PBEsol gives LiAgCrO4 (#82) (+3.6% uniaxial strain along [001]) a median energy of the optical transitions of 4.189 eV, an energy relative to the unstrained cell of 1.368 meV/atom and a uniaxial stress, positive in tension of 0.902 GPa.
r2SCAN predicts that Al4B2N2As3P (#1) (at 15 GPa) has a median energy of the optical transitions of 5.457 eV.
RS-DDH gives cubic LaAlO3 (#221) (remark: doubtful: the result may have an error that comes from the set-up or the analysis) a median energy of the optical transitions of 11.02 eV.
TASK gives MgTe (F-43m) (-4.5% uniaxial strain along [111]) a median energy of the optical transitions of 7.182 eV.
HSE12s predicts that LiBi2NbO6 (#146) (R3 order with 50% unlike pairs) has a median energy of the optical transitions of 6.931 eV.
PBEsol predicts that SrCuSF (#129) (-3.6% uniaxial strain along [001]) has a median energy of the optical transitions of 5.922 eV, an energy relative to the unstrained cell of 4.921 meV/atom and a uniaxial stress, positive in tension of -2.479 GPa.
r2SCAN gives double perovskite Sr2AlTaO6 (#225) a median energy of the optical transitions of 9.750 eV.
r2SCAN gives PbMg2Cl6 (#162) a median energy of the optical transitions of 9.758 eV.